1. H/Ge(100)-(2×1) at one H per dimer atom, reaction Ge-H* + MoOCl4 → Ge-MoOCl3* + HCl, lateral cell area: 1.28 nm²: r2SCAN+rVV10 length of the Mo-Ge bond created by the reaction, measured in the product 2.57 Å